Boltzmann equation in r2SCAN, with Sb's mass set to 180.9 gives BaSb2O6 in P-31m (temperature: 300, mass of: Sb, mass: 180.9) an off-diagonal share of the phonon thermal conductivity at 300 K from r2SCAN Boltzmann transport with one atomic species assigned a different mass of 1.97 %, a four-phonon contribution to the total scattering rate of heat-carrying phonons at 300 K with one element's mass modified (BTE, r2SCAN) of 7.2 %, a phonon MFP at 50% κ$_L$ accumulation at 300 K from the r2SCAN BTE with the atomic mass of one element modified of 32.9 nm, a lattice thermal conductivity along the a axis at 300 K from the Boltzmann transport equation in r2SCAN with the atomic mass of one element changed of 9.46 W/(m K), a r2SCAN lattice thermal conductivity κ$_{lat}$ in the b direction at 300 K from the Boltzmann transport equation with one element's mass altered of 9.46 W/(m K) and a κ$_L$ along c at 300 K (r2SCAN BTE, mass of one atomic species changed) of 4.00 W/(m K).